Simulation summary

crystal  symmetry  case  experimental value  theory  remark  result
triclinic K3ZnF6  P-1, triclinic  +3% equibiaxial strain in (001)  -  DFT (PBEsol)  doubtful: a missing or small moment may come from starting with too little spin, or none  theoretical bandgap energy 0.00 eV
rhombohedral Na2TaBiO6  R3, rhombohedral  at p = 4 GPa  -  DFT (PBEsol)  -  atomic volume 12.1 Å³/atom
monoclinic MgPb2SnSe4  P2/m, monoclinic  -  -  BLYP  -  E_f -0.71 eV atom⁻¹
rhombohedral BeHg4S3Te2  R3m, rhombohedral  -  -  DFT (r2SCAN)  -  E_f -0.18 eV atom⁻¹
monoclinic TiMoReS6  Cm, monoclinic  at p = 3 GPa  -  rVV10  -  frequency of the lowest Γ-point optical mode (negative values denote imaginary frequencies) 113.5 cm^-1
orthorhombic V2Pt  Fmmm, orthorhombic  at the lattice parameters of V2Ni  -  PET-OMat-S (machine-learned potential)  without LO-TO splitting  highest phonon wavenumber at q = 0 (without LO–TO splitting) 376 cm^-1
rhombohedral magnesium monoxide  R3m, rhombohedral  at the lattice parameters of ZnO  unstrained MgO (Fm-3m): band gap 7.7 eV (approximate)  r2SCAN+rVV10  -  theoretical bandgap energy 4.38 eV
trigonal Hf4S3Se2Te3  P3m1, trigonal  -  -  r2SCAN+rVV10  -  theoretical bandgap energy 0.00 eV